First-principles data

* PtRh2 (P-3m1), using the PtPd2 cell parameters: r2SCAN electronic density of states near the Fermi level (within about 0.2 eV) 1.682 states/eV per atom, average Fermi velocity 3.796 10⁵ m/s, orientationally averaged unscreened plasma frequency 7.915 eV, intraband plasma frequency ωp (E ∥ ab) 8.303 eV, mean ρ0 × λ over crystal directions 3.934 10⁻¹⁶ Ω m², ab-plane ρ × λ 3.696 10⁻¹⁶ Ω m²